First-principles data

Q: What does WC give for the monoclinic Si10Ta2W3(001) surface (space group C2/m) (10.2 Å thick film)?
A: The work function is 4.18 eV.

Q: What does r2SCAN+rVV10 give for a neutral Sc-on-Ir antisite defect in tetragonal IrO6Sc2 (space group P4_2/mnm) (supercell size: 36 atoms, reference: pure elements)?
A: The defect formation energy is -4.79 eV.

Q: What does rVV10 give for a sheet of rhombohedral AsBiSe3 (space group R3m) (3-layer stack)?
A: The electron affinity is 5.35 eV.

Task: estimate the DFT (r2SCAN) result for Ga3Al2P3Sb2 (space group Imm2).
Answer: mean electron mass 0.34 m_e

Q: What does SOGGA give for a substitutional Pb impurity at the Y site (site 1 of 2) in bixbyite yttria (1 out of 16) (remark: doubtful: it includes the strain energy of another functional's geometry)?
A: The substitution energy is 7.21 eV.

Q: What does DFT-PBEsol give for the orthorhombic At2Bi3LiO4(110) surface (space group Amm2) (4.0 Å thick film)?
A: The electron affinity is 3.26 eV.

Q: What does DFT-PBEsol give for the (110) surface of CrFeSb4 (space group P2/m) (5.5 Å film)?
A: The net moment is 0.27 μB/atom.

Task: estimate the DFT (r2SCAN) result for a substitutional Ta impurity at the Nb site in tetragonal InNb2 (space group I4/mmm) (1 out of 18).
Answer: substitution energy 0.18 eV

Task: estimate the SG4 result for cubic AlNbNiRu (space group F-43m) (remark: without LO-TO splitting).
Answer: top optical phonon 303 cm-1

Task: estimate the DFT (r2SCAN) result for the (100) surface of BaIrSnGe (space group P4/nmm) (10.5 Å film).
Answer: work function 2.82 eV

Q: What does DFT (r2SCAN) give for the rhombohedral Ta5W2(0001) surface (space group R-3m) (6.5 Å thick film)?
A: The mean distance to the nearest neighbour is 2.624 Å, the distance between the film's outermost nuclei is 5.072 Å and the shortest distance between two atoms is 2.536 Å.

Task: estimate the DFT-PBEsol result for monoclinic AlPt4Zn3 (space group C2/m) (remark: doubtful).
Answer: density of states within about 0.4 eV of the Fermi level 0.193 states/eV per atom

Q: What does DFT-PBEsol give for monoclinic Ge2P3SbZn2 (space group C2) (remark: doubtful)?
A: The mean electronic relative permittivity is 15.06 and the long-wavelength refractive index (mean over directions) is 3.881.

Q: What does DFT-PBEsol give for monoclinic Co2Fe3Ni7 (space group C2)?
A: The lattice constant a is 8.507 Å, the lattice constant b is 4.945 Å, the lattice constant c is 6.035 Å, the density is 9.108 g/cm³, the mean distance to the nearest neighbour is 2.449 Å and the β of the conventional cell is 90.50 °.

Q: What does DFT (r2SCAN) give for the tetragonal NiPd5(110) surface (space group P4/mmm) (7.7 Å thick film)?
A: The density of states within about 0.2 eV of the Fermi level is 1.120 states/eV per atom, the spin polarisation near the Fermi level is -45.22 % and the largest spin moment on one atom is 1.232 μB.

Task: estimate the DFT-PBEsol result for the monoclinic Ca6SeTe5(010) surface (space group C2/m) (13.2 Å thick film).
Answer: ionization energy 4.41 eV

Task: estimate the HISS result for Y4Co4InGa (space group P4/m) (remark: doubtful: it relaxed to a cell whose proportions differ from the given one's by over 8%).
Answer: density of states within about 0.4 eV of the Fermi level 0.297 states/eV per atom, spin polarisation near the Fermi level 25.79 %, largest spin moment on one atom 1.831 μB and energy of mixing from Y2Co2In and Y2Co2Ga in the P4/mbm structure -32.74 meV/atom

Q: What does r2SCAN+D3(BJ)-ATM give for tetragonal Ge2PdZr2 (space group P4/mbm)?
A: The volume is 17.7 Å³/atom.

Task: estimate the optB86b-vdW result for the neutral Mo vacancy (site 3 of 3) in orthorhombic C8CrMo3W4 (space group Amm2) (simulation box of 32 atoms).
Answer: density of states within about 0.4 eV of the Fermi level 0.314 states/eV per atom

Task: estimate the DFT-PBEsol result for orthorhombic Fe2Pb3Sn (space group Fmm2).
Answer: density of states within about 0.4 eV of the Fermi level 0.760 states/eV per atom, spin polarisation near the Fermi level -36.18 % and largest spin moment on one atom 2.314 μB

Task: estimate the BEEF-vdW result for the rhombohedral Pd3Pt3Rh(0001) surface (space group R-3) (9.0 Å thick film).
Answer: density of states within about 0.2 eV of the Fermi level 2.085 states/eV per atom

Q: What does DFT-PBEsol give for Ga substituting for Sn in Cs2ZnSnTe4 (space group I-42m) (1 in 4)?
A: The theoretical widest gap near the Fermi level is 0.689 eV and the theoretical gap between filled and empty levels is 0.000 eV.

Q: What does r2SCAN+rVV10 give for a substitutional Mn impurity at the Mg site in zincblende magnesium selenide (space group F-43m) (1 out of 27)?
A: The substitution energy is 1.09 eV.

Task: estimate the r2SCAN+D4 result for monoclinic Br6K5Rb (space group Cm) (remark: doubtful).
Answer: hole mass (harmonic mean over directions) 1.641 m_e

Task: estimate the DFT (r2SCAN) result for the neutral Zr vacancy (3-fold site) in hexagonal C2SZr3 (space group P6_3/mmc) (simulation box of 48 atoms).
Answer: mean outward shift of the defect site's first shell of neighbours 0.119 Å and largest shift of a host atom 0.120 Å

Q: What does vdW-DF-cx give for Sc4Ir7Ge6 (space group Im-3m)?
A: The density of states within about 0.4 eV of the Fermi level is 0.399 states/eV per atom.

Q: What does MACE-MPA-0 (machine-learned potential) give for a substitutional Co impurity at the Ni site in hexagonal NiPY (space group P6_3/mmc) (1 out of 12)?
A: The substitution energy is 0.48 eV.

Task: estimate the DFT-PBEsol result for Si substituting for C (site 3 of 3) in CrZrTaC3 (space group Imm2) (1 in 15).
Answer: density of states within about 0.4 eV of the Fermi level 0.393 states/eV per atom, spin polarisation near the Fermi level 7.55 %, net spin moment of the cell 2.754 μB and largest spin moment on one atom 1.473 μB

Q: What does GAM give for a substitutional Cu impurity at the Au site in tetragonal AuPd3Zn4 (space group P4/mmm) (1 out of 4)?
A: The density of states within about 0.4 eV of the Fermi level is 0.290 states/eV per atom.

Q: What does DFT (r2SCAN) give for Pb substituting for Ag in chalcopyrite AgAlS2 (space group I-42d) (1 in 8)?
A: The lattice constant a is 5.866 Å, the lattice constant c is 10.14 Å, the mean distance from the doped site to its 4 nearest neighbours is 2.824 Å and the change in volume per atom is 2.731 %.

Task: estimate the DFT (LDA) result for monoclinic MoTa3 (space group P2_1/m).
Answer: density of states within about 0.2 eV of the Fermi level 0.904 states/eV per atom

Q: What does rMS-RPBEl give for a neutral C-on-Si antisite defect in hexagonal AuC2SiV4 (space group P-6m2) (supercell size: 32 atoms, reference: pure elements) (remark: doubtful: it includes the strain energy of another functional's geometry)?
A: The defect formation energy is 2.68 eV.